Calculated properties

DFT-HSE06 gives ScLaNi₄ (No. 216) a calculated bandgap of 0.00 eV.

GW (G₀W₀@HSE06) gives Ca₂Sb₂O₇ (No. 12) a calculated bandgap of 5.60 eV. Experimentally, Ca2Sb2O7 (weberite, Imma) has a band gap of 3.9 eV.

HISS gives SiO2 (Ibam) a calculated bandgap of 8.65 eV. Experiment gives SiO2 (phase not stated) a band gap of 9.0 eV (indirect).

DFT (LDA) gives SrAuBi (I41md) a calculated bandgap of 0.00 eV.

DFT-HSE06 predicts that CdO (Fm-3m) has a calculated bandgap of 0.90 eV. When it is measured, the optical gap is 2.5 eV (direct).

r2SCAN+rVV10 predicts that NiSe₂ (No. 164) (+2.4% (0001) biaxial strain) has a calculated bandgap of 0.00 eV.

DFT-HSE06 predicts that Y₃TaN₄ (No. 65) (lattice parameters set to Sc₃TaN₄ values) has a calculated bandgap of 0.00 eV.

DD-r2SCANH gives MgCaZn₃Te₅ (No. 44) a calculated bandgap of 2.74 eV.

HSEsol predicts that InGaSTe (No. 164) (-1% (0001) biaxial strain) has a calculated bandgap of 0.38 eV.

ωB97X predicts that TeSnO4 (P213) has a calculated bandgap of 7.41 eV.

HSEsol gives NiSn (No. 194) (+0.75% strain applied along the [0001] axis) a calculated bandgap of 0.00 eV.

rVV10 gives GeSeS (P2/m) (on the lattice of SiSeS) a calculated bandgap of 0.00 eV.